Computed values

compound	space group	theory	μ_Eu [μB]
orthorhombic K2EuF6	Immm	r2SCAN	5.51